DFT results

tantalum (Ta) (space group Im3̄m, cubic), vacancy-mediated migration of Cu, on Ta's site, paired with a vacancy of Ta; RPBE on r2SCAN geometries (remark: not checked against measurements); 3D migration barrier: 0.98 eV; E_saddle,max (solute hops) − E_min (solute–vacancy pair): 0.98 eV; solute–vacancy binding energy (positive = attractive): 0.37 eV